Computed values

We ran PBEsol on cubic Co2GaGe (Fm-3m) and found that its density of states within about 0.2 eV of the Fermi energy is 0.416 states/eV per atom, its average Fermi velocity is 4.549 10⁵ m/s, its spin polarization around the Fermi energy is 26.35 %, its largest on-site spin moment is 0.615 Bohr magnetons, its MAE (positive for easy axis) is 0.000 meV per atom and its volumetric magnetocrystalline anisotropy Kmc (positive for easy axis, negative for easy plane) is 0.000 MJ/m³.
When orthorhombic Ta2TiMoSi4 (Pmm2) (-1% strain applied along the [010] axis) is calculated with HSE06, the density of states within about 0.2 eV of the Fermi energy is 0.328 states/eV per atom, the E_strain is 1.297 meV per atom and the σ_uniaxial (tensile > 0) is -2.252 GPa.
We ran r2SCAN+SOC on cubic TiGa3 (Pm-3m) and found that its density of states within about 0.2 eV of the Fermi energy is 0.536 states/eV per atom.
When LaPtAlGe (Cmcm) (-1% uniaxial strain along [010]) is calculated with AM05, the density of states within about 0.2 eV of the Fermi energy is 0.620 states/eV per atom.